DFT results

crystal  space group  system  theory  remark  result
monoclinic HfO2  P21/c  F on O's site next to a vacancy of Hf, charge -3, on the O site with 3 Hf at 2.04 to 2.14 Å  DFT-r2SCAN  such values missed their lab check, which had only other elements; the frozen core may make Hf's shifts 10 to 20% too large  ΔE_B(Hf 4f) w.r.t. perfect bulk (initial-state approx., 1 atom, 2.7 Å from defect center) -0.40 eV; ΔE_B(Hf 4f) w.r.t. perfect bulk (initial-state approx., 1 atom, 3.0 Å from defect center) -0.25 eV; ΔE_B(Hf 4f) w.r.t. perfect bulk (initial-state approx., 1 atom, 3.2 Å from defect center) -1.04 eV; ΔE_B(Hf 4f) w.r.t. perfect bulk (initial-state approx., 1 atom, 3.4 Å from defect center) -0.96 eV
monoclinic HfZrO4  No. 7  pair made of substitutional Al on the Zr site and substitutional C on the O site, +3 charge state, polar o-phase, Hf and Zr ordered on alternate (001) planes, O site with O–Zr = 2.04–2.16 Å (×2) and O–Hf = 2.13 Å (×1)  DFT-r2SCAN  such values missed their lab check, which had only other elements  ΔE_B(Hf 4f) w.r.t. perfect bulk (initial-state approx., 1 atom, 3.4 Å from defect center) 0.63 eV; ΔE_B(Hf 4f) w.r.t. perfect bulk (initial-state approx., 1 atom, 3.5 Å from defect center) 0.46 eV; ΔE_B(Zr 3d) w.r.t. perfect bulk (initial-state approx., 1 atom, 3.6 Å from defect center) 0.40 eV; ΔE_B(Hf 4f) w.r.t. perfect bulk (initial-state approx., 1 atom, 3.6 Å from defect center) 0.72 eV; ΔE_B(Hf 4f) w.r.t. perfect bulk (initial-state approx., 1 atom, 3.7 Å from defect center) 0.73 eV
zircon-type HfSiO4  -  substitutional Ge on the Hf site, q = 0  DFT-r2SCAN  such values missed their lab check, which had only other elements  initial-state Hf 4f core-level binding-energy shift relative to the perfect crystal, averaged over 2 atoms 3.5 Å from the defect center 0.03 eV